crystal & case & theory & remark & Rice-Wang change in the work of separation per solute atom (negative if embrittling) (solute left where the cleavage finds it) [eV] & change in the work of separation per area (solute left where the cleavage finds it) [J/m²] & free-surface segregation energy from an interstitial site in bulk NiSi (negative if bound) (solute left where the cleavage finds it) [eV] \\
\hline
interstitially dissolved N at the (011) twin boundary in NiSi of MnP type & one segregated atom for every 0.66 nm² of boundary & DFT (r2SCAN) & not checked against measurements & -1.63 & -0.39 & -1.88 \\